{"formula": "amorphous InGaZnO4 of low density (5.53 g/cm³)", "case": "Zn atom (bonded to 4 O; 3.98 Å from the defect) at an O vacancy holding one H (charge +1; as H on metal; the missing O was bonded to 3 Ga and 1 Zn; nearest metals Ga at 2.1 Å, Zn at 2.2 Å, Ga at 2.4 Å, Ga at 2.5 Å and Ga at 3.1 Å)", "xc": "r2SCAN", "remark": "not checked against measurements; a learned potential made the glass; the structure isn't a minimum in HSE06; without the cell's charged background, about 0.2 eV higher per unit of positive charge; with the core hole its sign may differ", "initial-state Zn 1s core-level shift (CLS) from the mean Zn binding energy in the defect-free film [eV]": 0.23, "Zn 1s BE shift (initial state only, same atom, defective minus pristine) [eV]": 0.21}